DFT results

crystal, symmetry, functional, remark, result
NbTaSi2, Pmmm, LDA, -, lowest optical phonon frequency at Γ (imaginary shown as negative) -88.70 cm-1
TaWMo2C4 (tantalum tungsten molybdenum carbide), P-6m2, r²SCAN, doubtful: it includes the strain energy of another functional's geometry, formation energy -0.14 eV/atom